Computed values

## a-InGaZnO (In:Ga:Zn = 1:3:2) with one O atom replaced by Cl, average over sites
r²SCAN results
remark: a learned potential made the glass; not checked against measurements; a lower hop is often missed; one hop doesn't show how mobile it is
lowest single-hop barrier (charge +1, Cl moves to another place): 1.36 eV

## substitutional F on the O site in amorphous In-Ga-O (In:Ga = 1:1), average over sites
HSE06 (relaxed in HSE06) results
remark: a learned potential made the glass; not checked against measurements; a lower hop is often missed; one hop doesn't show how mobile it is
lowest single-hop barrier (charge +1, F moves to another place): 1.24 eV